Calculated properties

DFT (PBEsol) gives a neutral vacant C site (next to 2 Ta, 2 V and 2 W) in Ta5W2VC8 in Cm (48-atom cell, from the pure elements) a ΔE_f of -0.2 eV.